the reactant complex of the gas-phase protolysis Ir(acac)(cod) + (CH3)3CNH2 → Ir((CH3)3CNH)(cod) + Hacac, singlet; Hacac: acetylacetone (enol), acac: acetylacetonate, cod: 1,5-cyclooctadiene / PBE0-D3(BJ)//ωB97X-D3(BJ) (remark: not checked against measurements) / 298 K enthalpy referenced to the isolated reactants -21.5 kJ mol⁻¹
reaction intermediate along the gas-phase insertion pathway from MoOCl$_3$ and SiF$_2$ to MoO(SiClF$_2$)Cl$_2$, doublet, with both the old and the new bonds / PBE0-D3(BJ)//ωB97X-D3(BJ) (remark: not checked against measurements) / 298 K enthalpy referenced to the isolated reactants -122.2 kJ mol⁻¹
product complex of the gas-phase protolysis Rh(Me-amd)(CO)2 + N2H4 → Rh(NH2NH)(CO)2 + HMe-amd, singlet; HMe-amd: N,N'-dimethylacetamidine, Me-amd: N,N'-dimethylacetamidinate / PBE0-D3(BJ)//ωB97X-D3(BJ) (remark: not checked against measurements) / 298 K enthalpy referenced to the isolated reactants -26.1 kJ mol⁻¹
pre-reaction complex of the gas-phase ligand exchange Ga(C$_2$H$_5$)F$_2$ + Zn(C$_2$H$_5$)$_2$ → Ga(C$_2$H$_5$)$_2$F + Zn(C$_2$H$_5$)F, singlet spin state / ωB97M-V//ωB97X-D3(BJ) (remark: not checked against measurements) / 298 K enthalpy referenced to the isolated reactants -46.8 kJ mol⁻¹
the product complex of the gas-phase protolysis Cu(hfac)(cod) + HI → Cu(cod)I + Hhfac, singlet; Hhfac: hexafluoroacetylacetone (enol), cod: 1,5-cyclooctadiene, hfac: hexafluoroacetylacetonate / PW6B95-D3(BJ)//ωB97X-D3(BJ) (remark: not checked against measurements) / 298 K enthalpy referenced to the isolated reactants -48.2 kJ mol⁻¹
intermediate of the gas-phase ligand exchange TaH3Cp2 + AlCl3 → TaH3CpCl + AlCpCl2, S = 0, new bonds formed and old bonds not yet broken / ωB97M-V//ωB97X-D3(BJ) (remark: not checked against measurements) / 298 K enthalpy referenced to the isolated reactants 61.6 kJ mol⁻¹
exit-channel complex of the protolysis GaHF$_2$(g) + H$_2$(g) → GaH$_2$F(g) + HF(g), singlet spin state / PW6B95-D3(BJ)//ωB97X-D3(BJ) (remark: not checked against measurements) / 298 K enthalpy referenced to the isolated reactants 32.7 kJ mol⁻¹
reactant complex of the gas-phase abstraction Rh(EtCp)(CO)2 + O → Rh(cyclo[C(CHCH3)CHCHCHCH])(CO)2 + OH, spin triplet / ωB97M-V//ωB97X-D3(BJ) (remark: not checked against measurements) / 298 K enthalpy referenced to the isolated reactants -63.6 kJ mol⁻¹
the reactant complex of the gas-phase protolysis Pt(CH3)CpF2 + HF → PtCpF3 + CH4, singlet / r²SCAN-D4//ωB97X-D3(BJ) (remark: not checked against measurements) / 298 K enthalpy referenced to the isolated reactants -67.2 kJ mol⁻¹
pre-reaction complex of the gas-phase ligand exchange WH$_3$(O)F + BH$_3$ → WH$_4$(O) + BH$_2$F, singlet spin state / PW6B95-D3(BJ)//ωB97X-D3(BJ) (ωB97X-V for some structures) (remark: not checked against measurements) / 298 K enthalpy referenced to the isolated reactants -132.4 kJ mol⁻¹
the product complex of the gas-phase ligand exchange Co(CH2CHCH2)(CO)3 + SiCl4 → CoCl(CO)3 + SiCl3CH2CHCH2, singlet / r²SCAN-D4//ωB97X-D3(BJ) (ωB97X-V for some structures) (remark: not checked against measurements) / 298 K enthalpy referenced to the isolated reactants 20.4 kJ mol⁻¹
product complex for the gas-phase ligand-exchange reaction RuOF$_4$ + Zn(C$_2$H$_5$)$_2$ → RuO(C$_2$H$_5$)F$_3$ + Zn(C$_2$H$_5$)F, singlet spin state / PW6B95-D3(BJ)//ωB97X-D3(BJ) (remark: not checked against measurements) / 298 K enthalpy referenced to the isolated reactants -278.3 kJ mol⁻¹
the product complex of the gas-phase ligand exchange GaF3 + GeH4 → GaHF2 + GeH3F, singlet / r²SCAN-D4//ωB97X-D3(BJ) (remark: not checked against measurements) / 298 K enthalpy referenced to the isolated reactants -77.1 kJ mol⁻¹
pre-reaction complex of the gas-phase insertion IrCl3 + SiCl2 → Ir(SiCl3)Cl2, multiplicity = 3 / PW6B95-D3(BJ)//ωB97X-D3(BJ) (remark: not checked against measurements; strong spin-orbit coupling is left out) / 298 K enthalpy referenced to the isolated reactants -205.1 kJ mol⁻¹
pre-reaction complex of the gas-phase protolysis SnCl$_2$ + CH$_3$SH → Sn(CH$_3$S)Cl + HCl, singlet spin state / PW6B95-D3(BJ)//ωB97X-D3(BJ) (remark: not checked against measurements) / 298 K enthalpy referenced to the isolated reactants -64.3 kJ mol⁻¹
the reactant complex of the gas-phase ligand exchange Sc(C2H5)Br2 + Zn(C2H5)2 → Sc(C2H5)2Br + Zn(C2H5)Br, singlet / r²SCAN-D4//ωB97X-D3(BJ) (remark: not checked against measurements) / 298 K enthalpy referenced to the isolated reactants -128.8 kJ mol⁻¹
pre-reaction complex of the gas-phase protolysis RhF$_6$ + CH$_3$SH → Rh(CH$_3$S)F$_5$ + HF, total spin 3/2 / PBE0-D3(BJ)//ωB97X-D3(BJ) (remark: not checked against measurements) / 298 K enthalpy referenced to the isolated reactants -173.0 kJ mol⁻¹
product complex for the gas-phase ligand-exchange reaction Ta(CH3)3Cl2 + AlCl3 → Ta(CH3)2Cl3 + Al(CH3)Cl2, in the singlet electronic state / ωB97M-V//ωB97X-D3(BJ) (remark: not checked against measurements) / 298 K enthalpy referenced to the isolated reactants -83.6 kJ mol⁻¹
the reactant complex of the gas-phase protolysis RuF5 + (CH3)2NNH2 → Ru(CH3N(CH3)NH)F4 + HF, quartet / r²SCAN-D4//ωB97X-D3(BJ) (remark: not checked against measurements; spin-contaminated) / 298 K enthalpy referenced to the isolated reactants -157.0 kJ mol⁻¹
reactant complex of the gas-phase ligand exchange Cu(iPr-amd) + SiH2I2 → CuI + SiH2IN(C(CH3)(NCH(CH3)2))(CH(CH3)2), singlet; iPr-amd: N,N'-diisopropylacetamidinate / ωB97M-V//ωB97X-D3(BJ) (remark: not checked against measurements) / 298 K enthalpy referenced to the isolated reactants -93.6 kJ mol⁻¹
product complex of the gas-phase protolysis Ir(EtCp)(CO)2 + HI → IrI(CO)2 + EtCpH, singlet; EtCpH: 1-ethylcyclopentadiene / PBE0-D3(BJ)//ωB97X-D3(BJ) (remark: not checked against measurements) / 298 K enthalpy referenced to the isolated reactants -64.1 kJ mol⁻¹
pre-reaction complex of the gas-phase ligand exchange TaH$_2$F$_3$ + SiH$_4$ → TaH$_3$F$_2$ + SiH$_3$F, singlet spin state / PW6B95-D3(BJ)//ωB97X-D3(BJ) (remark: not checked against measurements) / 298 K enthalpy referenced to the isolated reactants -33.0 kJ mol⁻¹
pre-reaction complex of the gas-phase protolysis Ta(CH$_3$)(OH)$_2$Cl$_2$ + H$_2$O → Ta(OH)$_3$Cl$_2$ + CH$_4$, singlet spin state / ωB97M-V//ωB97X-D3(BJ) (remark: not checked against measurements) / 298 K enthalpy referenced to the isolated reactants -56.0 kJ mol⁻¹
reactant complex of the gas-phase oxidative addition Rh(EtCp) + H2S → RhH(EtCp)(SH), spin triplet / ωB97M-V//ωB97X-D3(BJ) (remark: not checked against measurements) / 298 K enthalpy referenced to the isolated reactants -94.7 kJ mol⁻¹